Computed values

Crystal & System & Method & Remark & Result \\
\hline
Mo(110) (clean surface) & reaction Mo(CO)6 → Mo(CO)5* + CO* at a full inhibitor layer of C6H6 (bound by C6H6 → C6H5* + ½ H2; 2.6 per nm²), less one molecule per cell,, 1.54 nm² cell, gas at 10 Pa & transition-state theory on rev-vdW-DF2//r²SCAN+rVV10 & not checked against measurements; no saddle was found; the product can fall back, so it assumes a further step that takes 1 s; the products lie above the transition state; with estimated vibrations & log10 of the site-normalized net reaction rate in s⁻¹ at 150 °C, with competing channels neglected -1.0; log10 of the site-normalized net reaction rate in s⁻¹ at 250 °C, with competing channels neglected -0.8; log10 of the site-normalized net reaction rate in s⁻¹ at 350 °C, with competing channels neglected -0.7 \\
neutral Li atom interacting with a neutral Kr atom in vacuum & lowest electronic state found, relative to the separate atoms & scalar-relativistic ωB97M-V & not checked against measurements & interaction energy at a separation of 0.35 Å 677.8 eV; interaction energy at a separation of 0.4 Å 501.2 eV; interaction energy at a separation of 0.45 Å 373.7 eV; interaction energy at a separation of 0.5 Å 281.0 eV; interaction energy at a separation of 0.6 Å 165.4 eV; interaction energy at a separation of 0.7 Å 104.1 eV \\